Simulation summary

Within DFT (r2SCAN), Ca solute in Al at 900 K is found to have a ΔG_seg at grain boundaries of -1.01 eV, a solute segregation energy at the strongest trapping site of -1.44 eV and a volume change per solute atom of 17.4 Å^3.
YScO3(001) covered by Ge(110) was studied in r2SCAN+rVV10, where its separation work equals 1.54 J m-2, its shortest film–substrate distance equals 1.93 angstrom and its potential step due to the interface dipole equals 1.41 eV.
Na(100) on MgF2(100), coincidence cell 4 was studied in r2SCAN+rVV10 with HSE06 band edges (remark: this method failed a lab check: a barrier's change between two metals on one substrate), where its Schottky barrier Φn equals 1.16 eV and its Schottky barrier Φp equals 8.47 eV.
FePt(101) on AlF3(0001) was studied in r2SCAN+rVV10 with HSE06 band edges (remark: this method failed a lab check: a barrier's change between two metals on one substrate), where its Schottky barrier Φn equals 3.70 eV and its Schottky barrier Φp equals 7.05 eV.
Ag(100) on BaWO4(001) was studied in r2SCAN+rVV10 with HSE06 band edges (remark: this method failed a lab check: a barrier's change between two metals on one substrate), where its Schottky barrier Φn equals 1.72 eV and its Schottky barrier Φp equals 4.50 eV.
W(110) on ZrO2(111) (baddeleyite structure) was studied in r2SCAN+rVV10 (remark: this method failed a lab check: a work of adhesion's change between two substrates), where its ideal work of separation (W_sep) equals 1.80 J m-2, its work of adhesion (lesser of the work of separation and twice the metal surface energy) equals 1.80 J m-2 and its wetting angle equals 123 degrees.
the AlAs–GaP heterointerface (substrate: GaAs0.875P0.125(001)) was studied in HSE06 + SOC, where its conduction band discontinuity ΔEc (positive if higher in GaP) equals -0.0138 eV, its valence band discontinuity ΔEv (positive if higher in AlAs) equals -0.236 eV, its calculated bandgap of AlAs equals 1.93 eV and its calculated bandgap of GaP equals 1.68 eV.
CaF2(111) covered by TiSe2(0001) was studied in r2SCAN+rVV10 (remark: this method failed a lab check: work of separation), where its separation work equals 0.244 J m-2.